DFT results

Calculations on Ca3Ag8Au (No. 160) with r2SCAN meta-GGA yield a computed energy gap of 0.0 eV.

Calculations on MgPH (C2) with HSE06 hybrid DFT yield a computed energy gap of 2.9 eV.

Calculations on Ti2PdZn8 (No. 12) with r2SCAN meta-GGA yield a computed energy gap of 0.0 eV.

Calculations on CaSiN2 (No. 61) with HSE06 hybrid DFT yield a computed energy gap of 4.8 eV. When it is measured, the optical gap is 4.16 eV (orthorhombic, approximate value, diffuse reflection spectrum).

With r2SCAN meta-GGA, we obtain for ZrReSi2 (No. 55) a computed energy gap of 0.0 eV.

With HSE06 hybrid DFT, we obtain for C21H14N2O2 (No. 2) a computed energy gap of 1.8 eV.

Calculations on Li2CeCuCl8 (No. 2) with HSE06 hybrid DFT yield a computed energy gap of 2.5 eV.

With HSE06 hybrid DFT, we obtain for Mn2RuSe4 (C2/m) a computed energy gap of 0.0 eV.

With r²SCAN+U, we obtain for KPuF6 (No. 163) a computed energy gap of 2.4 eV.

With HSE06 hybrid DFT, we obtain for Mn3O4 (No. 57) a computed energy gap of 2.5 eV.

Calculations on TlZrF5 (No. 14) with HSE06 hybrid DFT yield a computed energy gap of 5.9 eV.

With HSE06 hybrid DFT, we obtain for Ca5PuS6 (No. 12) a computed energy gap of 0.0 eV.